Fm-3m CaSe(100) on R-3m CaCN2(01-12)
functional: r2SCAN+rVV10 with HSE06 band edges
valence offset (film less substrate): 0.897 eV
conduction offset (film less substrate): -1.11 eV

In(101)/BaSnO3(110), lattice match 3
functional: r2SCAN+rVV10 with HSE06 band edges
remark: this method failed a lab check: a barrier's change between two metals on one substrate
electron barrier: -0.393 eV
hole barrier: 2.98 eV

In0.25Ga0.75As0.75Sb0.25/GaAs0.5625Sb0.4375 on InP(001)
functional: HSE06 with spin–orbit coupling
electron barrier from the first layer into the second: 0.246 eV
hole barrier from the first layer into the second: -0.0895 eV
computed first layer's gap: 0.534 eV
computed second layer's gap: 0.690 eV

ordered HgIn0.25Ga1.75O4 [#12]
functional: HSE06
complexity factor of the electrons in HSE06: 1
electron mass in HSE06, in the lightest direction: 0.19 mₑ
electron mass in HSE06, in the heaviest direction: 0.22 mₑ
least vertical distance from the electrons' band to the next, near its edge, in HSE06: 2.33 eV
assured complexity factor of the electrons in HSE06: 1
assured density-of-states mass of the electrons in HSE06: 0.21 mₑ

HfNi4Be2Si2 [#123], (001) face, alternate slab termination, spin-restricted
functional: r²SCAN
surface energy: 2.3 J/m2

Al2CO (aluminum monoxycarbide) [#33]
functional: HSE06
computed band gap: 4.0 eV

PbClF(001) deposited on Sr3Sn2O7(100)
functional: r2SCAN+rVV10
work of separation: 0.566 J/m²
shortest distance across: 2.89 Å
interface dipole: 1.20 eV

LaVO4(010) deposited on Si(111)
functional: r2SCAN+rVV10
shortest distance across: 1.72 Å

Tl(0001)/AlN(0001)A
functional: r2SCAN+rVV10 with HSE06 band edges
remark: this method failed a lab check: a barrier's change between two metals on one substrate
electron barrier: 2.43 eV
hole barrier: 3.22 eV

V on InGaAs2(001)
functional: r²SCAN
interface energy: 0.146 J/m²

ZnTe(110) deposited on YNiSb(110)
functional: r2SCAN+rVV10 with HSE06 band edges
valence offset (film less substrate): -1.14 eV
conduction offset (film less substrate): 0.490 eV

NaI(100) deposited on SnTe(100)
functional: r2SCAN+rVV10
work of separation: 0.398 J/m²
shortest distance across: 3.28 Å
interface dipole: -0.368 eV

BeZnGe2As4 [#82]
functional: r²SCAN
formation energy: -0.2 eV/atom

Ti2Se(100) deposited on BeS(110)
functional: r2SCAN+rVV10
shortest distance across: 2.19 Å
interface dipole: -0.667 eV

TiTaVC2 [#160]
functional: r²SCAN
density: 8.78 g/cm³
energy above competing phases: 29 meV/atom
cohesive energy: 7.28 eV/atom
states at Fermi level: 0.26 per eV per atom

PbS(100) deposited on InP(100)
functional: r2SCAN+rVV10
work of separation: 0.795 J/m²
shortest distance across: 2.76 Å
interface dipole: -0.544 eV